{"formula": "HgCd3S2Se2", "sg": "P3m1", "case": "+3% biaxial strain in the (0001) plane", "xc": "r2SCAN meta-GGA", "volume [Å³/atom]": 28.2}
{"formula": "tetragonal Sr2AsF", "sg": "P4/mmm", "case": "under biaxial strain of -1% in the (001) plane", "xc": "DFT-LDA", "volume [Å³/atom]": 24.3}
{"formula": "monoclinic CSn2N4", "sg": "Pm", "xc": "DFT (PBEsol)", "volume [Å³/atom]": 12.6}
{"formula": "trigonal intermetallic ZrTa", "sg": "P-3m1", "xc": "EAM (force field)", "remark": "doubtful: it relaxed to a cell whose proportions differ from the given one's by over 8%", "volume [Å³/atom]": 20.6}